Computed values

LiBF4 [R-3] | r2SCAN+rVV10 | shear modulus μ: 22 GPa | E-modulus: 55 GPa
VSiP [No. 129] | r2SCAN | shear modulus μ: 129 GPa | E-modulus: 309 GPa
scandium niobium arsenide (ScNbAs$_{2}$) [No. 194], non-spin-polarized | r2SCAN | shear modulus μ: 72 GPa | E-modulus: 180 GPa
GdPt8 [I4/mmm] | PBE | shear modulus μ: 68 GPa | E-modulus: 183 GPa
GdGa$_{2}$ intermetallic [No. 131] | r2SCAN | shear modulus μ: 59.3 GPa | E-modulus: 143 GPa
titanium platinum boride (Ti$_{7}$Pt$_{2}$B$_{10}$) [No. 65] | PBE | shear modulus μ: 183 GPa | E-modulus: 435 GPa
Pt$_{2}$Sn$_{3}$Bi$_{3}$ intermetallic [No. 148] | r2SCAN | shear modulus μ: 27 GPa | E-modulus: 73 GPa
NaSr2Cu3As3 [P-62m] | r2SCAN+rVV10 | shear modulus μ: 35.2 GPa | E-modulus: 88.9 GPa